Ir(001)/ZnO(10−10) stack / r²SCAN+rVV10 with HSE06 band edges / electron barrier height 0.483 eV [observed: Ir on ZnO: Schottky barrier for electrons = 0.69 eV ((0001) face, Zn-terminated, n-type)]
a-Al0.6Zr0.4O1.03N0.44–4H-SiC interface / dielectric-dependent PBE0 (remark: a learned potential made the glass) / theoretical electronic band gap of the insulating layer 4.88 eV